Calculated properties

Formula & System & Theory & Remark & Infrared intensity (per cell, field normal to the surface) [km/mol] \\
\hline
otherwise H-passivated Si(001)-(2×1) surface & band of the antisymmetric Ge-H stretch of GeH3 bonded to Si (mixed with the antisymmetric Ge-H stretch of GeH3 bonded to Ge; 2 modes per cell) at the reacting site after the step Ge2H6(g) → GeH3* + GeH3* (at neighbouring atoms of two dimers in one row (bare Si and bare Ge)), A$_{cell}$ = 2.4 nm² & r2SCAN+rVV10 & not checked against measurements; this method's intensities are noisy on Si and Ge, and weak ones by twofold or more; the product may have lower forms & 0.5 \\
α-cristobalite SiO$_{2}$(101) with a single-silanol density of 4.9 nm⁻² & band of the antisymmetric C-H stretch of CH3 bonded to C (2 modes per cell) at the reacting site after the step O-H* + Ru(EtCp)(dmpd) → O-Ru(EtCp)* + Hdmpd (dmpd = 2,4-dimethylpentadienyl), A$_{cell}$ = 1.6 nm² & rev-vdW-DF2 & not checked against measurements; the product may have lower forms & 3.0 \\